Computed values

Q: What does GGA-PBE give for the TiAu<sub>2</sub>(001) surface [I4/mmm, #139] (slab thickness = 8.5 Å) (remark: doubtful)?
A: The work function φ is 4.86 eV.

Task: estimate the PBE+D3(BJ) result for the tetragonal rutile SnO<sub>2</sub>(100) surface (slab thickness = 7.2 Å).
Answer: surface energy per unit area 1.40 J/m^2